Computed values

low quartz (silicon dioxide), S_{O}-S_{O}, charge +1, spin 1/2, about C2 symmetry, nucleus: O with 2 Si at 1.61 to 1.62 Å, 3.38 Å from the atom with the most spin, mean of 2 alike; r2SCAN on HSE06 geometries (remark: in a test radical the isotropic part was over 25% off the all-electron value); a_iso(¹⁷O): -3.53 MHz; anisotropic ¹⁷O hyperfine coupling constant b (A∥ = a + 2b): -0.92 MHz
α-Al2O3 in R-3c, Y on Al's site next to a vacancy of O, charge -1, spin 1/2, about C1 symmetry, nucleus: O with 4 Al at 1.84 to 2.07 Å, 3.19 Å from the atom with the most spin; r2SCAN on HSE06 geometries (remark: in a test radical the isotropic part was over 25% off the all-electron value); a_iso(¹⁷O): -54.2 MHz; anisotropic ¹⁷O hyperfine coupling constant b (A∥ = a + 2b): -6.27 MHz